DFT results

DD-r2SCAN predicts that Fe on Si's site in beta-Si3N4 [P63/m] (net spin 5 μB at charge -1 and 4 μB at charge -2) has a (-/2-) thermodynamic transition level above the valence band edge of 4.34 eV and a (-/2-) thermodynamic transition level below the conduction band edge of 2.61 eV. optB88-vdW//rev-vdW-DF2 predicts that cyclo[CH(SiH2)CHCHCHCH] adsorbed on Ni/Si-terminated NiSi(010) (axes b < a < c) (remark: the same calculation in rev-vdW-DF2 missed its lab check) has an E_f [SiH4(g)/CH4(g)/H2(g) reference] of 3.48 eV. DFT (r2SCAN) predicts that a Zn atom (bonded to 4 O; 2.52 Å from the defect) at an O vacancy (charge +2; the missing O was bonded to 2 In, 1 Ga and 1 Zn; nearest metals In at 2.3 Å, In at 2.3 Å, Zn at 2.5 Å, Ga at 2.9 Å and Ga at 3.2 Å) in amorphous InGaZnO4 (remark: not checked against measurements; a learned potential made the glass; without the cell's charged background, about 0.2 eV higher per unit of positive charge; with the core hole its sign may differ) has an initial-state Zn 1s binding energy relative to the average for zinc in the defect-free film of -0.06 eV and an initial-state zinc 1s core-electron binding energy minus that of the same atom without the defect of 0.29 eV. HSE06 on r2SCAN geometries gives GaN (P63mc) with Te on 2.78% of the N sites (1.2×10²¹ cm⁻³) (periodic array of neutral dopants, at the undoped r2SCAN lattice, no spin-orbit coupling) (remark: not checked against measurements) a M_rms·V_cell for dopant scattering of electrons (q = 0.61 Å⁻¹, states 1.21 eV from Ec) of 110 eV Å³.